First-principles data

* Mn2Te6Tl3V (C2/m, monoclinic): r2SCAN+rVV10 magnetisation 0.36 T, spin polarisation at Fermi level 83 %
* ScZn4Al (C2/m): r2SCAN meta-GGA permittivity at 633 nm (ε1) -3.3, permittivity at 633 nm (ε2) 26
* GaRu5Ta4 (P4/mmm, tetragonal): r2SCAN meta-GGA states at the Fermi level per eV per atom of its element (Ta 5d) 0.72, states at the Fermi level per eV per atom of its element (Ru 4d) 0.54, states at the Fermi level per eV per atom of its element (Ga 4s) 0.021, states at the Fermi level per eV per atom of its element (Ga 4p) 0.074
* AlCa2MoO6 (P21/c, monoclinic): r2SCAN+U mean Bader basin volume (Ca) 11.2 Å³, mean Bader basin volume (Al) 3.2 Å³, mean Bader basin volume (Mo) 9.1 Å³, mean Bader basin volume (O) 12.4 Å³
* Cr2LuNaO8 (I-4m2, tetragonal): r2SCAN meta-GGA volume 12.7 Å³/atom
* AuGe2LaNi (P4/nmm, tetragonal): r2SCAN meta-GGA reflectance (450 nm) 45 %, reflectance (550 nm) 49 %, reflectance (633 nm) 48 %, reflectance (650 nm) 49 %
* Mn2Si (Immm, orthorhombic): r2SCAN meta-GGA field gradient Vzz (Mn) 2.49 ×10²¹ V/m², field gradient's asymmetry (Mn) 0.22, quadrupole coupling size (Mn) 19.8 MHz, highest NQR line (Mn) 5.90 MHz, field gradient Vzz (Si) 3.49 ×10²¹ V/m², field gradient's asymmetry (Si) 0.04
* GaGePt2 (P21/m, monoclinic): r2SCAN meta-GGA colour CIELAB (L*) 77, colour CIELAB (a*) -1, colour CIELAB (b*) -2, colour CIELAB (C*) 2
* Ni6Sc12Zn (Im-3, cubic): r2SCAN meta-GGA bulk modulus 79 GPa
* Bi2Cs4Zn (C2221, orthorhombic): r2SCAN shifted to the HSE06 gap + SOC refractive index at long wavelengths 2.66, electronic permittivity 7.08, refractive index at 589 nm 3.08, birefringence at long wavelengths 0.618, birefringence at 589 nm 0.475, onset of direct absorption at 1 per μm 1.21 eV
* YAgAuIn (F-43m): r2SCAN meta-GGA nearest neighbours (Ag–In) 3.01 Å, nearest neighbours (Au–In) 3.01 Å, nearest neighbours (Y–Ag) 3.01 Å
* AsBi2La6Te3 (C2/m, monoclinic): r2SCAN+rVV10 states at the Fermi level 0.42 per eV per atom
* BaCrIO6 (P312, trigonal): r2SCAN meta-GGA largest spin moment within a sphere 2.37 μB
* CoMn6Ru5 (Immm, orthorhombic): r2SCAN meta-GGA states at the Fermi level 0.58 per eV per atom
* AsH3NNaO3 (P63, hexagonal): HSE06 hybrid DFT calculated band gap 5.92 eV
* Cs4ZnP2 (R-3m): r2SCAN+rVV10 mean electron mass 0.34 m_e